Computed values

According to r²SCAN, TaMoCuPt [Pmmm] has a resistivity at 300 K of 23.1 μΩ cm.

According to PET-OMAD-S (machine-learned potential), InAlO3 [P63/mmc] has a bulk modulus of 192 GPa.

At the LDA level, AgInCl4 [I-4] (at 1.5 GPa) shows a lowest optical phonon at the zone centre (negative if imaginary) of 38.91 cm⁻¹.

At the rVV10 level, TiPt2Se6 [P-3m1] (at 4 GPa) shows a volume of 20.8 Å³ per atom.

At the r²SCAN+D3(BJ) level, ZrGeS3Se [Cmc21] shows a volume of 22.4 Å³ per atom.

According to r²SCAN+rVV10, In2CdF4 [I4/mmm] has a lowest optical phonon at the zone centre (negative if imaginary) of 62.55 cm⁻¹.

At the TM level, PbSnS2 [R-3m] shows a volume of 25.0 Å³ per atom.

According to LDA, stannite copper zinc germanium selenide (under uniaxial strain of -3.6% in the [100] direction, other dimensions fixed) (remark: without LO-TO splitting) has a highest zone-center phonon frequency of 280 cm⁻¹.

According to HSE03, InVO2 [R-3m] has a lowest optical phonon at the zone centre (negative if imaginary) of 68.43 cm⁻¹.

At the r²SCAN+rVV10 level, Ag2Al5 [C2/m] shows a density of states within about 0.2 eV of the Fermi level of 0.307 states/eV per atom.

At the rMS-RPBEl level, Nb2MnRu [Fm-3m] shows a formation energy of -0.18 eV per atom.

At the SCAN level, CdZn2S3 [I-4m2] shows a computed band gap of 2.11 eV.

According to r²SCAN, InGaPSb [P3m1] (remark: without LO-TO splitting) has a highest zone-center phonon frequency of 330 cm⁻¹.

According to PET-OMAD-S+D3(BJ) (machine-learned potential), AlInSbBi [Pmm2] (-2.4% biaxial strain in the (010) plane, other dimensions held) has a lowest optical phonon at the zone centre (negative if imaginary) of 23.88 cm⁻¹.

At the HSE level, RuNi2Zn3 [P4/mmm] shows a formation energy of -0.12 eV per atom.

According to r²SCAN, Sr2ZnCdC4N8 [Amm2] has a mean electronic relative permittivity of 3.340 and a long-wavelength refractive index (mean over directions) of 1.827.